Computed values

SOGGA predicts that GdCuSi in P63/mmc has a formation energy of -0.71 eV/atom. r²SCAN predicts that monoclinic BaSrCa$_2$Ag$_2$ in C2/m (periodic 2/2 multilayer) has a calculated band gap of 0.00 eV. DD-r2SCANH gives orthorhombic KNaNb$_2$O$_6$ in Pmma (periodic 2/2 multilayer) (remark: doubtful: differences from other cells or methods may come from unequal k-meshes, smearings or other settings) a calculated band gap of 3.19 eV. r2SCAN+rVV10 predicts that a two-dimensional (2D) nanosheet of CrSCl (bilayer, parallel stacking, Cl over Cr) (remark: doubtful) has an ionization energy of 7.01 eV. LDA gives cubic IrSn$_2$ in Fm$\bar{3}$m a formation energy of -0.31 eV/atom. PET-OMat-S (machine-learned potential) gives trigonal BaSrMg$_2$P$_2$H$_2$ in P3m1 (periodic 1/1 multilayer) a shear modulus (Hill average) of 27.06 GPa, a Young's modulus (Hill average) of 65.99 GPa, an elastic constant C11 of 101.3 GPa, an elastic constant C12 of 44.06 GPa, an elastic constant C13 of 23.60 GPa and an elastic constant C33 of 33.44 GPa. optB88-vdW gives tetragonal Y$_4$CdPdAg$_2$ in P4/mmm (periodic 1/1 multilayer) a density of states within about 0.4 eV of the Fermi level of 0.761 states/eV per atom. r²SCAN gives rutile CoF$_2$ a formation energy of -2.27 eV/atom. When CoF2 (P42/mnm) is measured, the formation enthalpy is -159 kcal/mol (single crystal, 298 K).